DFT results

Crystal & Space group & Theory & Elastic constant (C11) [GPa] & Elastic constant (C12) [GPa] & Elastic constant (C13) [GPa] & Elastic constant (C33) [GPa] & Elastic constant (C44) [GPa] & Elastic constant (C15) [GPa] \\
\hline
FePtSbO$_6$ & P$\bar{3}$1c & r2SCAN+U & 370 & 154 & 136 & 212 & 104 & -22.7 \\